Simulation summary

BiHg3Se4Br in P63mc by DD-r2SCANH with spin-orbit coupling => DD-r²SCANH Eg(min. direct) − Eg(fundamental) 0.17 eV